Simulation summary

At the r²SCAN level, Ga3Sc10Te3 in P-62m shows a ρ of 4.99 g/cm³, an energy relative to the most stable decomposition products of 25 meV/atom, a cohesive energy per atom of 4.28 eV/atom and a total DOS at the Fermi energy of 0.56 per eV per atom.
According to r²SCAN, Pd15Sb in P4/mmm has a mean atomic volume of 15 Å3/atom.
At the RPBE level, the (310) surface of Fe4Ir in I4/m shows a RPBE ΔE_ads(*O) of -0.738 eV.
At the r2SCAN for the defects, against the other code's G0W0 band edges level, B-type Y2O3 shows a p-type pinning energy E_pin(p) − E_VBM(G₀W₀) of 1.46 eV.
According to r2SCAN+U, MoInO4 in Cmmm (remark: the magnetic order is undecided) has a magnetization M of 0.2 μB per atom.
At the r²SCAN level, Ta at infinite dilution in TiHf3N in C2/m shows a tantalum heat of solution of 0.15 eV, an E_sol(Ta) at the solubility limit of 0.15 eV and a misfit volume of Ta of 0.3 Å³.
At the HSE level, Cu3RbS2 in C2/m shows a calculated direct gap E_g^dir of 1.61 eV and a calculated band gap with SOC of 1.58 eV.
According to r2SCAN+rVV10, BiSb3Te6 in R3m has a K_0 of 31 GPa. Experimentally, Bi0.5Sb1.5Te3 (alloy, R-3m) has a bulk modulus of 43.7 GPa (initial sample before powdering, 4 mass% excess Te, ultrasonic).